Simulation summary

* NbVCP (P-6m2): PET-MAD-S 1.6 (machine-learned potential) volume 12.4 Å3/atom
* MgSe (magnesium selenide) (P63mc): GGA-PBE minimum optical phonon frequency ω_min at the Γ point (imaginary modes negative) 19.33 cm-1, ε∞ (isotropic average) 4.653, directionally averaged long-wavelength refractive index 2.157, refractive index difference ne − no 0.002; vs experiment: MgSe (halite type, Fm-3m): refractive index 2.48 (at 589 nm); MgSe (rock salt, Fm-3m): electronic permittivity 5.9
* TiSiC2 (R3m): GGA-PBEsol elastic constant C13 101.6 GPa, elastic constant C33 372.1 GPa, elastic constant C44 24.05 GPa
* ordered SrZr0.5Ti0.5O3 (P4mm): GGA-PBEsol calculated direct band gap 2.350 eV